Task: estimate the r2SCAN with half a core hole result for the mean spectrum of 8 random O atoms in amorphous In-Ga-Zn oxide (In:Ga:Zn = 4:1:1) (defect-free, quenched sample 5, 1 eV broadening, energy scale calibrated to ZnO's measured peak) (remark: such values missed their lab check; a learned potential made the glass).
Answer: onset energy of the oxygen K-edge NEXAFS spectrum at the 0.25 Mb level 531.55 eV, center of gravity of the O K-edge absorption from 528 to 548 eV 538.50 eV, energy position of peak 1 of 2 in the O K-edge X-ray absorption near-edge structure 533.7 eV and hν at the 2nd of 2 O K-edge absorption maxima 539.0 eV

Q: What does r2SCAN+rVV10 give for vacancy-compensated Zr-doped AlN in the layered hexagonal phase, kept flat, with 6.25% Zr and 2.08% vacancies per cation site (on a wurtzite-phase (0001) template at -2% epitaxial strain, single quasirandom Al<sub>44</sub>Zr<sub>3</sub>N<sub>48</sub> supercell) (remark: the same calculation in HSE06 missed its lab check)?
A: The calculated electronic band gap (counting any defect levels) is 2.8 eV.

Q: What does rev-vdW-DF2 on r2SCAN+rVV10 geometries give for the reaction La-O + NH3 → La-NH2 + H-O of one molecule with one La-O bond in amorphous La2Hf2O7 (mean over 3 typical bonds) (remark: the same calculation in r2SCAN+rVV10 missed its lab check on reaction energies; a learned potential made the glass; the search is unsure in glasses with a metal; at some sites the attacked bond doesn't fully break; at some sites it includes a lasting rearrangement of the glass; at some sites the energy may include a settling of the glass)?
A: The product-state energy with the free molecule plus empty glass as the zero of energy (negative = more stable) is 1.26 eV.

Task: estimate the RPBE//rev-vdW-DF2 result for dissociation of adsorbed cyclo[CH(O)CHCHCHCHCH] into cyclo[CCHCH(O)CHCHCH]* and H* on W(110).
Answer: energy barrier for the surface reaction from the adsorbed initial state 0.68 eV

Q: What does PBEsol + Landauer transport give for F at the Σ3 (112)[1-10] symmetric tilt grain boundary in fcc Cu (substituting for Cu, 6.39 solute atoms per nm²) (remark: the same calculation in r2SCAN missed its lab check on pure metals' clean boundaries; the solute changed the boundary's structure; may not be converged)?
A: The RA_doped − RA_clean is 0.813 fΩ m², the resistance-area product is 0.917 fΩ m², the mean electron reflection probability is 50.9 % and the Landauer–Büttiker conductance per unit area is 0.5549 ×10¹⁵ S/m².

Q: What does r2SCAN+rVV10 give for Lu on the Hf sublattice at the 180° domain boundary on (010) in polar orthorhombic Hf<sub>0.5</sub>Zr<sub>0.5</sub>O<sub>2</sub> (Pca2_1, No. 29) (X<sub>2</sub>^- mode changes sign across the DW, polar layers unshifted (locally Pbca), [001] layered cation ordering, q = -1, site (0, 0, 0) in the nonpolar reference cell, 1 defect/53 Å² of DW, DW motion by O shifts across the cation plane) (remark: not checked against measurements)?
A: The domain-wall motion barrier without the defect, for the same wall area is 0.743 eV.

Q: What does r2SCAN on r2SCAN+rVV10 geometries give for the reaction As-As + HF → As-F + H-As of one molecule with one As-As bond in non-crystalline As<sub>2</sub>Se<sub>3</sub> (scissile homonuclear As–As bond of 2.57 Å, picked for low TS energy, attacked As bound to 2 Se and 1 As, leaving As bound to 2 Se and 1 As at angles of 93° and 104° to the bond) (remark: not checked against measurements; a learned potential made the glass)?
A: The initial-state energy (molecule next to the bond) referenced to the free gas and the bare glass is -0.20 eV.

Q: What does r2SCAN molecular dynamics give for the recoil ejection of Al from the surface of O-modified Al(110) (8.9 O nm⁻² added to the bare surface) (surface-normal outward recoil, E<sub>r</sub> = 15.51 eV, Al with 2 Al-Al / 4 Al-O bonds to the surface, 0.49 Å below the topmost atom, lateral cell 0.90 nm², 0 K, one trajectory)?
A: The height gained by the aluminum atom after 5.2 fs is 0.54 angstrom, the height gained by the aluminum atom after 10.76 fs is 1.07 angstrom, the height gained by the aluminum atom after 15.73 fs is 1.52 angstrom, the height gained by the aluminum atom after 22.37 fs is 2.05 angstrom, the height gained by the aluminum atom after 29.88 fs is 2.59 angstrom and the height gained by the aluminum atom after 36.9 fs is 3.03 angstrom.

Task: estimate the RPBE//r2SCAN+rVV10 result for the reaction Co* + MoF6(g) → [1 Mo in Co's place, with 4 F adsorbed]* + CoF2(g) at a top Co atom (originally bonded to 5 O) on bare CoO(100) (1.42 nm² cell) (remark: not checked against measurements; its electronic state is in doubt; the new atom lies far from the old one's site).
Answer: reaction energy of the conversion -0.89 eV

Q: What does r2SCAN+rVV10 give for the band of the bend of OH bonded to two Al (one mode per cell) at the reacting site after the step O-MoCl4* + H2O → O-MoCl3(OH)* + HCl (earlier: MoCl5 binds at O-H and loses Cl as HCl) on hydroxylated α-Al2O3(0001), with 15.3 bridging OH per nm² (1.4 nm² cell) (remark: not checked against measurements; the product may have lower forms)?
A: The out-of-plane IR intensity per cell is 16 km/mol.

Task: estimate the r2SCAN+rVV10 result for MoSSe (S-Mo-Se upward) sliding atop MoSSe (Se-Mo-S upward) from AbA BcB to AbA CaC stacking (with +2% biaxial strain applied, stacking notation starts at the bottom, capitals mark anions) (remark: not checked against measurements).
Answer: strained lattice constant a (fixed at the isolated layer's value at this strain) 3.300 angstrom, magnitude of the vacuum-level difference across a freestanding MoSSe layer on this lattice 0.723 V, change in the electrostatic potential rise from the vacuum below to the vacuum above 140.0 mV, half the magnitude of the change in 2D out-of-plane polarization on switching 0.620 pC/m, binding energy per area between adjacent layers 21.21 meV/Å² and energy barrier for interlayer sliding 17.08 meV per unit cell

Q: What does r2SCAN+rVV10 give for the reaction Si-H* + SiH2(NHtBu)2 → Si-NHtBu* + SiH3(NHtBu) (ligand's swap with surface hydrogen) on Si(100)-2×1 fully terminated by H–Si–Si–H dimers (simulation box cross-sectional area: 1.18 nm2) (remark: not checked against measurements)?
A: The initial-state adsorption energy ΔE<sub>ads</sub> (negative if energetically favourable) is -0.57 eV, the reaction energy from separated reactants to separated products is 0.07 eV, the energy of the adsorbed products relative to the separated reactants, prior to desorption is -0.34 eV and the gaseous product desorption energy is 0.41 eV.

Q: What does r2SCAN give for Zn_Al defect near the interface between amorphous Al<sub>2</sub>O<sub>3</sub> and the amorphous InGaZnO<sub>4</sub> beneath it (0.0 Å deep in the a-InGaZnO<sub>4</sub> layer measured from interface 1, bonded to 5 O) (remark: one site in one model; shallow levels aren't counted)?
A: The equilibrium charge state for E<sub>F</sub> = E<sub>VBM</sub> of a-InGaZnO<sub>4</sub> is 1 e and the charge state of lowest formation energy at the conduction band minimum of amorphous InGaZnO<sub>4</sub> is -1 e.

Q: What does PBEsol give for F diffusion along the Σ9 (114)[1-10] symmetric tilt grain boundary in fcc Rh (remark: the same calculation in r2SCAN missed its lab check)?
A: The E<sub>seg</sub> relative to the most stable bulk Rh site (negative = bound) is -0.88 eV.

Q: What does r2SCAN+rVV10 give for the tetragonal (P42/nmc) phase of Hf<sub>0.5</sub>Zr<sub>0.5</sub>O<sub>2</sub> doped with Tm on 6.25% of cation sites, with 1.56% of the O sites vacant for charge compensation (stress-free, Hf<sub>15</sub>Zr<sub>15</sub>Tm<sub>2</sub>O<sub>63</sub> SQS supercell, one configuration) (remark: not checked against measurements)?
A: The VRH bulk modulus is 200 GPa and the G<sub>H</sub> is 73 GPa.

Q: What does RPBE//r2SCAN+rVV10 give for the reaction B(C2H5)3(g) → B(C2H5)2* + C2H5* (dissociative adsorption; B(C2H5)2 goes to the N rest atom and C2H5 to the Al adatom) at an adatom and the nearest rest atom (bare Al and bare N) on AlN(000-1)-(2×2)-Al_ad, clean surface (slab model with a 1.00 nm² lateral cell) (remark: r2SCAN+rVV10 missed its lab check on barriers)?
A: The barrier height referenced to the adsorbed state is 0.40 eV, the ΔE<sub>TS</sub> with reactants at infinite separation as reference is 0.67 eV, the reverse barrier height E<sub>b</sub>,rev is 2.17 eV and the overall barrier height, largest energy difference between any state and a later, higher one is 0.67 eV.

Task: estimate the RPBE//rev-vdW-DF2 result for (CH3)2NNH2 adsorbed on Mo(110) precovered with 2.3 acac per nm² (1.75 nm² cell, acac: acetylacetonate) (remark: the same calculation in rev-vdW-DF2 missed its lab check on clean surfaces; the layer has a lower arrangement that the search missed; the clean surface's cell may differ in width).
Answer: change in adsorption energy relative to the clean surface (positive = weaker binding) 1.23 eV

Q: What does HSE06 on r2SCAN geometries give for an O atom (bonded to 2 In and 2 Zn; 3.64 Å from the defect) at an O vacancy with one H 2.8 Å away (charge -1; as H on metal; the missing O was bonded to 1 In, 1 Ga and 2 Zn; the metals nearest to the vacant site are Ga at 1.5 Å, In at 1.8 Å, Zn at 2.7 Å, Zn at 2.9 Å and Zn at 3.0 Å) in amorphous mixed oxide of indium, gallium and zinc in the atomic proportions 3:1:2 (remark: such values missed their lab check; a learned potential made the glass; it may ionize in a larger cell; metals trap two of the electrons, and in HSE06 such forms are almost never as stable as charge +1; the sign means little, as η is near 1)?
A: The ¹⁷O C_Q is 2.40 MHz.

Q: What does LAK on r2SCAN geometries give for anatase TiO2 (I41/amd) with Cl on 3.12% of the O sites (1.8×10²¹ cm⁻³) (periodic array of neutral dopants, at the undoped r2SCAN lattice, site symmetry m, no spin-orbit coupling) (remark: the same calculation in HSE06 missed its lab check)?
A: The m*<sub>opt</sub> (electrons) is 1.39 mₑ and the unscreened free-carrier plasma energy is 1.35 eV.

Task: estimate the harmonic transition-state theory on optB88-vdW//rev-vdW-DF2 result for the reaction TiCp2(NH)* → TiCp(NH)* + (Cp)* on N/Ti-terminated TiN(100) (remark: the same calculation in rev-vdW-DF2 missed its lab check on barriers).
Answer: lg(k<sub>fwd</sub>/s⁻¹) at 200 °C 10.6, lg(k<sub>fwd</sub>/s⁻¹) at 300 °C 11.1, lg(k<sub>fwd</sub>/s⁻¹) at 400 °C 11.5 and base-10 logarithm of the per-site reverse rate constant in s⁻¹ at 300 °C and unit coverages 11.3

Task: estimate the HSE06 result for N on O's site near the interface of amorphous Al2O3 on amorphous InGaZn4O7 (0.0 Å into the amorphous Al2O3 from interface 1, at a site bonded to 2 Al + 2 Zn) (remark: one site in one model; the glass itself may hold the carrier; a lower electronic state wasn't relaxed; includes a wider rearrangement of the stack; this method missed its lab check).
Answer: unrelaxed trap level (+3 → +2, initial-state geometry) above the valence band top of amorphous InGaZn<sub>4</sub>O<sub>7</sub> 2.22 eV, relaxation energy after the vertical transition from charge +3 to +2 1.57 eV and configuration-coordinate difference ΔQ between the +3 and +2 charge states 3.3 amu^½ Å

Q: What does HSE06-D3(BJ)//r2SCAN+rVV10 give for the reaction Hf(acac)3* + F* + Sn(acac)2(g) → Hf(acac)4* + SnF(acac)(g) at a top Hf atom (originally bonded to 6 F) on HfF<sub>4</sub>(-111) surface (periodic surface cell, 1.78 nm² in area) (remark: not checked against measurements; a state may be metastable; crowded by its periodic images)?
A: The ΔE<sub>uptake</sub> of the ligand is 0.30 eV.

Q: What does CCSD(T)//ωB97X-D3(BJ) give for the gas-phase ligand-exchange reaction MoH<sub>3</sub>Cl<sub>2</sub> + BH<sub>3</sub> → MoH<sub>4</sub>Cl + BH<sub>2</sub>Cl (remark: not checked against measurements)?
A: The heat of reaction ΔH at 298 K is 60.5 kJ mol⁻¹.

Task: estimate the r2SCAN result for an O atom (bonded to 3 Ga; 2.85 Å from the defect) at an O vacancy with one H 3.5 Å away (charge -1; as H on metal; the missing O was bonded to 2 Ga and 1 Zn; the metals nearest to the vacant site are Ga at 1.3 Å, Ga at 1.8 Å, Zn at 2.1 Å, Ga at 3.2 Å and Ga at 3.5 Å) in amorphous oxide of Ga and Zn in the atomic ratio 2:1 (remark: not checked against measurements; a learned potential made the glass; metals trap two of the electrons; without the cell's charged background, about 0.2 eV higher per unit of positive charge; with the core hole its sign may differ).
Answer: initial-state contribution to the O 1s binding energy shift from the average over O atoms in the defect-free film 0.17 eV and ΔE<sub>B</sub>(O 1s, initial state) with respect to the same site in the defect-free cell -0.24 eV